DFT results

PBE0 run on F6LuSb (Cm) finished: calculated minimum direct energy gap = 6.85 eV, density ρ = 6.58 g/cm^3, decomposition energy (negative if stable) = 138 meV/atom
hybrid DFT (HSE06) run on LuAlF6 (lutetium aluminum fluoride) (P312) finished: calculated minimum direct energy gap = 10.04 eV
r²SCANh run on LiMgP (P4/nmm) finished: calculated minimum direct energy gap = 2.58 eV, density ρ = 1.88 g/cm^3
hybrid DFT (HSE06) run on I2Mg2Se (Ibam) finished: calculated minimum direct energy gap = 3.07 eV
r²SCAN+rVV10 run on F5O2Sn2Ta (P-1) finished: calculated minimum direct energy gap = 2.78 eV
hybrid DFT (HSE06) run on NO (P21/m) finished: calculated minimum direct energy gap = 1.43 eV
hybrid DFT (HSE06) run on SSeZn2 (P63mc) finished: calculated minimum direct energy gap = 2.63 eV
hybrid DFT (HSE06) run on SrCaCu2O4 (strontium calcium copper oxide) (P4/mmm) finished: calculated minimum direct energy gap = 2.84 eV